Calculated properties

TiAg5 (space group P4/mmm) / r²SCAN (remark: doubtful: a missing or small moment may come from starting with too little spin, or none) / formation energy from the elements 0.0 eV per atom
Ga₅N₂As₃ (space group Imm2) / SOGGA / formation energy from the elements -0.2 eV per atom